r²SCAN+rVV10 gives amorphous SnO2-Ga2O3-SiO2 (22.9 mol% SiO2 and 14.3 mol% Ga2O3, balance SnO2) (remark: a learned potential made the glass; this method failed its lab check; its conductivities tend to be low) a Allen-Feldman thermal conductivity at 300 K of 0.760 W/(m K) and a thermal diffusivity at 300 K of 0.319 mm²/s.